Formula & Symmetry & Theory & Result \\
\hline
Sn$_2$FeY & No. 2 & r²SCAN & calculated band gap 0.00 eV \\
ZrPt6Cu5 & Cmmm & r²SCAN & colour CIELAB (L*) 79; colour CIELAB (a*) 1; colour CIELAB (b*) -1; colour CIELAB (C*) 2 \\